DFT results

* elementary step Mo(CH2CHCH2)3* + * → Mo(CH2CHCH2)2* + CH2CHCH2* on Mo(110): optB88-vdW//rev-vdW-DF2 (remark: this method puts whole depositions too far uphill) ΔEr (each adsorbed species calculated separately) -1.13 eV